{"formula": "cubic yttria", "sg": "Ia-3, No. 206", "case": "substitutional fluorine impurity at the oxygen site complexed with a substitutional hafnium impurity at the yttrium site (FO–HfY), charge -2, spin 1, on the Y site with 6 O at a mean 2.28 Å, about C1 symmetry, nucleus: Y with 6 O at 2.24 to 2.39 Å, 3.79 Å from the atom with the most spin", "xc": "DD-PBE0 on HSE06 geometries", "remark": "hardly checked against measurements for such a metal; the orbital term is left out, and may be large; the isotropic part lacks core polarization", "isotropic part of the ⁸⁹Y hyperfine tensor [MHz]": -11.3, "anisotropic ⁸⁹Y hyperfine parameter b (A∥ = a + 2b) [MHz]": -1.52}